compound  symmetry  system  theory  remark  result
Y2NbFeSi2  P-4m2  -  DFT (r2SCAN)  -  spin polarization near the Fermi level 2.56 %; largest on-site spin moment 2.794 μB
Cd2EuSb2(10-11) surface  P-3m1, #164  10.7 Å thick  DFT (LDA)  -  net magnetization 1.39 μB per atom
VTi4ZrN6  P1, #1  neutral Ti vacancy (Vac_Ti) (site 4 of 4), simulation box of 36 atoms  DFT (r2SCAN)  -  N(E) within ~0.4 eV of EF 0.336 states/eV per atom
Cu4Ru2La3(0 1 0) surface  C2/m, #12  8.4 Å thick  vdW-DF3-opt2  -  calculated bandgap energy 0.00 eV
AlLa2Si2  P4/mbm, #127  neutral Al vacancy (V_Al), simulation box of 30 atoms  DFT (r2SCAN)  -  average nearest-neighbor outward relaxation at the defect site 0.097 Å; maximum host-atom displacement 0.110 Å
V3C  Cmcm, #63  -  DFT (LDA)  -  calculated bandgap energy 0.00 eV
W2VSnS8  Imm2  -  DFT (LDA)  doubtful: it includes the strain energy of another functional's geometry  ΔEf -0.71 eV per atom
Sc2Se  P6_3/mmc, #194  Zr at the Sc position (Zr_Sc), 1/16 substitution  hybrid DFT (HSE06)  doubtful: the cell isn't fully relaxed  substitution energy E_sub 0.00 eV
Sn2Pd2La(0 1 0) surface  C2/m, #12  6.8 Å thick  DFT (r2SCAN)  -  E_vac − EF 3.97 eV
Zr3Fe2Ir  P4/mmm  -  DFT-PBEsol  -  cell volume per atom 16.1 A^3/atom
TiZr2N(1 0 0) surface  Immm, #71  8.2 Å thick  DFT (r2SCAN)  -  mean nearest-neighbor separation 2.115 Å; film thickness t from the outermost nuclear positions 6.638 Å; shortest nearest-neighbor distance 2.041 Å
ZnCuOS  P3m1, #156  -  MACE-MPA-0 (machine-learned potential)  without LO-TO splitting  highest Γ-point phonon frequency 371 cm⁻¹
Ga3InCu(0 1 0) surface  P2_1/m, #11  7.8 Å thick  DFT-PBEsol  -  N(E) within ~0.2 eV of EF 0.386 states/eV per atom
KGeNO(1 0 0) surface  Pca2_1, #29  5.7 Å thick  DFT-PBEsol  -  CBM depth below vacuum 2.06 eV
AlIr2Y3Mg3  P31m, #157  Co at the Ir position (Co_Ir), 1/6 substitution  DFT (r2SCAN)  -  substitution energy E_sub 2.28 eV
VKSe2(11-20) surface  P6_3/mmc, #194  3.5 Å thick  HSE12  -  net magnetization 0.50 μB per atom